Simulation summary

Q: What does rev-vdW-DF2//r2SCAN+rVV10 give for the reaction Al* + 3 F* + Ga(NMe2)3(g) → Al vacancy + AlF2(NMe2)(g) + GaF(NMe2)2(g) at a top Al atom (originally bonded to 5 F) on α-AlF3(11-20) surface (1.39 nm² surface cell) (remark: r2SCAN+rVV10 missed its lab check on which materials etch)?
A: The ΔE_overall per atom removed is 3.67 eV.

Q: What does r2SCAN+rVV10 give for the etch reaction ZrF4(s) + 2 C2H6(g) → ZrF2(C2H5)2(g) + 2 HF(g) of bulk ZrF4 crystal in C2/c?
A: The ΔE_overall per atom removed is 7.56 eV.